formula	case	theory	TS bond distance of the Br–Br bond cleaved in the reaction [Å]
clean (10-10) facet of AlN	etch step Br2(g) → Br (on 1 Al and 1 N) + Br (on 1 Al) (Br2 breaking its Br-Br bond), in-plane cell area of 0.93 nm²	r2SCAN+rVV10	2.60